{"compound": "sinoite (Si2N2O)", "system": "Sc at the Si position, charge 0, spin 1/2, about C1 symmetry, nucleus: Sc with 1 O at 1.87 Å and 4 N at 1.98 to 2.86 Å, part of the defect, 2.19 Å from the atom with the most spin", "method": "DD-PBE0 on HSE06 geometries", "remark": "transition-metal guests' couplings missed their lab check", "scandium-45 isotropic hyperfine constant [MHz]": -23.4, "⁴⁵Sc dipolar hyperfine coupling constant T (A∥ = a_iso + 2T) [MHz]": -0.60}
{"compound": "4H-SiC", "space_group": "P63mc", "system": "B on C's site next to Sc on Si's site, 4H polytype, charge -1, spin 1/2, on the hexagonal site of C and the quasi-cubic site of Si, about Cs symmetry, nucleus: Sc with 3 C at 2.11 to 2.15 Å and 1 B at 2.15 Å, part of the defect, 2.15 Å from the atom with the most spin", "method": "HSE06", "remark": "transition-metal guests' couplings missed their lab check; the orbital term is left out, and may be large", "scandium-45 isotropic hyperfine constant [MHz]": 231, "⁴⁵Sc dipolar hyperfine coupling constant T (A∥ = a_iso + 2T) [MHz]": 33.0}
{"compound": "AlN", "system": "complex formed by a N vacancy and Sc at the Al position, charge +2, spin 1/2, about Cs symmetry, nucleus: Sc with 3 N at 2.01 to 2.06 Å, part of the defect and with the most spin", "method": "PBEsol on HSE06 geometries", "remark": "transition-metal guests' couplings missed their lab check", "scandium-45 isotropic hyperfine constant [MHz]": 176, "⁴⁵Sc dipolar hyperfine coupling constant T (A∥ = a_iso + 2T) [MHz]": 24.0}